Calculated properties

r²SCAN+rVV10 run on hydroxylated α-cristobalite SiO2(101) (single silanols, 4.9 OH/nm²), band of the Si-O stretch of OH bonded to Si (the higher in wavenumber of 2 such; one mode per cell) at the reacting site before the step Zn-O-H* + Hf(NMe2)4 → Zn-O-Hf(NMe2)3* + HNMe2 (earlier: ZnMe2 binds at O-H and loses Me as CH4, then H2O replaces the grafted group's Me with OH, releasing CH4), supercell cross-section 1.6 nm² (remark: such values missed their lab check in r2SCAN+rVV10) finished: harmonic wavenumber = 983 cm-1, harmonic wavenumber with D in place of H = 978 cm-1